| Crystal | Symmetry | Theory | Remark | Energy of mixing from LaPdZnGa2 and LaPdHgGa2 in the I-4m2 structure [meV/atom] |
|---|---|---|---|---|
| La2Pd2ZnHgGa4 | C222 | HISS+SOC | doubtful: the cell and its end members may not have kept one structure | -3.109 |